compound & space group & functional & electron effective mass [m_0] \\
\hline
BaRu2O6 & Pbam & r2SCAN & 3.10 \\
BaSrNI & R-3m & r²SCAN+rVV10 & 0.55 \\